With DFT-PBEsol, we obtain for anti-site disordering in titanium disilicide (Cmcm, No. 63) (S$_{LRO}$ = 0.91, versus 1 for the ordered crystal and 0 for random site occupancy) a volumetric mass density of 4.09 g/cm^3 and a ΔV/V$_0$ vs. the defect-free crystal with equal site count (uncertainty ≥ 0.5 percentage points) of 1.0 %.
With r²SCAN+rVV10, we obtain for wurtzite Al0.67Sc0.33N with Mg on 6.25% of the cation sites and compensating vacancies on 2.08% of the N sites (stress-free, one quasi-random Al29Sc16Mg3N47 cell) a crystallographic density of 3.310 g/cm^3, an effective polar phonon frequency perpendicular to c of 597 cm⁻¹ and an effective polar phonon frequency for E ∥ c of 476 cm⁻¹.
Calculations on lanthanum-doped wurtzite GaN (33.3% of cation sites) (fully relaxed, single Ga$_{32}$La$_{16}$N$_{48}$ SQS) with r²SCAN+rVV10 yield a crystallographic density of 6.301 g/cm^3, an effective polar phonon frequency perpendicular to c of 364 cm⁻¹ and an effective polar phonon frequency for E ∥ c of 342 cm⁻¹.
Calculations on monoclinic (P21/c) ZrO2 with Si on 6.25% of the cation sites, with the dopants filling adjacent cation planes in turn, normal to the polar phase's c axis (stress-free, Zr30Si2O64 cell) with r²SCAN+rVV10 (remark: the monoclinic phase is strongly distorted) yield a crystallographic density of 5.653 g/cm^3 and an effective frequency of the polar phonons of 353 cm⁻¹.
With rev-vdW-DF2, we obtain for solid GeCl4 (molecular crystal, space group P21/c, 4 formula units per primitive cell) a dens. of 2.458 g/cm^3, a length of the crystallographic unique axis of 6.402 Å and a lowest non-acoustic phonon frequency at the Gamma point of 32 cm⁻¹.
Calculations on tetragonal P42/nmc ZrO$_2$ with Ce substituting 3.12% of the cations (fully relaxed, single Zr$_{31}$CeO$_{64}$ SQS) with r²SCAN+rVV10 yield a crystallographic density of 6.133 g/cm^3 and an effective frequency of the polar phonons of 211 cm⁻¹.
Calculations on solid Zr(C7H7)(C5H5) (C7H7 has SMILES C1=CC=C[CH-]C=C1) (molecular crystal, space group Pnma, 4 formula units per primitive cell) with rev-vdW-DF2 yield a dens. of 1.741 g/cm^3, a length of the shortest crystallographic axis of 8.208 Å, a lattice constant along the cell axis of intermediate length of 10.479 Å, a longest lattice parameter of 10.979 Å and a lowest non-acoustic phonon frequency at the Gamma point of 25 cm⁻¹.
Calculations on Hf$_{0.5}$Zr$_{0.5}$O$_2$ in the polar orthorhombic phase (space group Pca2_1, No. 29) with uncompensated V_O on 3.12% of O sites ((001) film, equibiaxial strain 0%, one SQS realization, cell contents Hf$_{16}$Zr$_{16}$O$_{62}$) with r²SCAN+rVV10 yield a crystallographic density of 8.258 g/cm^3 and an effective frequency of the polar phonons of 315 cm⁻¹.
Calculations on solid Zr(C16H34N2O2)2 (C16H34N2O2 has SMILES CN(CCN(C)CC([O-])C(C)(C)C)CC([O-])C(C)(C)C) (molecular crystal, space group P-1, 2 formula units per primitive cell, an ordered model of a disordered crystal) with rev-vdW-DF2 yield a dens. of 1.232 g/cm^3.
With r²SCAN+rVV10, we obtain for yttrium-doped wurtzite GaN (16.7% of cation sites) ((0001) film, equibiaxial strain -1%, one SQS realization, cell contents Ga$_{40}$Y$_8$N$_{48}$) a crystallographic density of 5.961 g/cm^3, an effective polar phonon frequency perpendicular to c of 526 cm⁻¹ and an effective polar phonon frequency for E ∥ c of 477 cm⁻¹.
With r²SCAN+rVV10, we obtain for polar orthorhombic (Pca21) Hf0.5Zr0.5O2 with Ti on 6.25% of the cation sites ((001) film at +1% biaxial strain, one quasi-random Hf15Zr15Ti2O64 cell) a crystallographic density of 7.950 g/cm^3 and an effective frequency of the polar phonons of 288 cm⁻¹.
With r²SCAN+rVV10, we obtain for monoclinic (P21/c) HfO2 with Be on 3.12% of the cation sites and compensating vacancies on 1.56% of the O sites (clamped to the polar phase's (111) plane at 0% biaxial strain, in its own lowest orientation, one quasi-random Hf31BeO63 cell) (remark: the monoclinic phase is strongly distorted) a crystallographic density of 9.773 g/cm^3 and an effective frequency of the polar phonons of 279 cm⁻¹.